{"compound": "Zr4PdLi", "space_group": "P4/mmm", "method": "DFT (r2SCAN)", "ρ [g/cc]": 6.400, "mean nearest-neighbour distance [angstrom]": 2.969, "lattice parameter a [angstrom]": 3.297, "c-axis length [angstrom]": 11.41, "mean distance d_avg of the 12 nearest atoms from the Li site [angstrom]": 3.124}